Calculated properties

[BEEF-vdW] (0 1 0) CaLa2Ni4Ga2 surface (space group C2/m, No. 12), d_slab = 4.1 Å (remark: doubtful: it includes the strain energy of another functional's geometry): specific surface energy = 1.0 J m⁻²
[r2SCAN+rVV10] WInO4 (space group P21/c): calculated electronic band gap = 0.0 eV
[LDA] Pt3S2TeSe3, two-dimensional (2D) nanosheet (remark: doubtful: it includes the strain energy of another functional's geometry): E_f = -0.3 eV per atom
[r2SCAN] YTaGe (space group P4/nmm, No. 129), In replacing Ge (In_Ge), 1-in-8 replacement: density of electronic states g(E) within roughly 0.4 eV on either side of the Fermi level = 0.697 states/eV per atom
[r2SCAN] (1 0 0) Ca2Au2Zn surface (space group P4/mbm, No. 127), d_slab = 11.0 Å: average distance from each atom to its closest neighbor = 2.797 Å, extent of the slab's atomic coordinates along the surface normal = 10.25 Å, closest atom–atom distance = 2.643 Å
[PBEsol] MnCoPdNi (space group P42/mmc), Au substituting for Co, 1 in 8: substitution energy E_sub = -0.2 eV
[HSE06] Ba3In2P4 (space group C2/c, No. 15), Si replacing P (Si_P) (site 1 of 2), 1-in-16 replacement: a-axis lattice constant = 14.09 Å, unit-cell parameter b = 10.91 Å, c-axis length = 7.121 Å, average nearest-neighbor distance at the 2-coordinate dopant site = 2.667 Å, ΔV_atom/V_atom = 0.684 %
[r2SCAN] Au3Cu7Ga4 (space group P-1, No. 2), neutral vacancy on the Cu sublattice (V_Cu) (next to 1 Au, 6 Cu and 4 Ga), simulation box of 28 atoms: mean outward NN displacement Δr around the defect = -0.118 Å, displacement d_max of the most displaced host atom = 1.435 Å